Calculated properties

Calculations on ZrMo2SiC4 [P3m1] (under biaxial strain of +1% in the (11-20) plane, other dimensions fixed) with DFT-r2SCAN yield a DOS near EF (about ±0.2 eV) of 0.332 states/eV per atom, a ΔE vs. the undeformed cell of 3.331 meV/atom and a ⟨σ∥⟩ (tension positive) of 4.141 GPa.